Calculated properties

1. MgLa2Y in P4mm: MS-B86bl DOS within ~0.2 eV of EF 1.277 states/eV per atom, avg. Fermi velocity vF 2.870 10⁵ m/s
2. PtNiZn3 in C2/c, (110) surface, 8.2 Å film: DFT (r2SCAN) DOS within ~0.2 eV of EF 0.350 states/eV per atom
3. TiW6 in R-3: MS-PBEl DOS within ~0.2 eV of EF 0.500 states/eV per atom
4. CoAl in P3m1, (11-20) surface, 8.0 Å film: DFT-PBEsol DOS within ~0.2 eV of EF 0.868 states/eV per atom, spin polarisation near the Fermi level -49.18 %, maximum site-projected spin moment 1.501 μ_B
5. EuIn4, (110)-oriented film, about 9 Å thick, with Sn for the outermost In: HISS (remark: doubtful) DOS within ~0.2 eV of EF 0.291 states/eV per atom
6. TaMn in Pm-3m, (110) surface, 10.7 Å film: optPBE-vdW DOS within ~0.2 eV of EF 0.852 states/eV per atom
7. SrCaPtAl in R3m, (11-20) surface, 10.8 Å film: DFT (r2SCAN) DOS within ~0.2 eV of EF 0.773 states/eV per atom
8. Ba2VS4 in I4/mmm, (001) surface, 15.6 Å film: DFT (r2SCAN) DOS within ~0.2 eV of EF 0.411 states/eV per atom, spin polarisation near the Fermi level 93.75 %, maximum site-projected spin moment 1.093 μ_B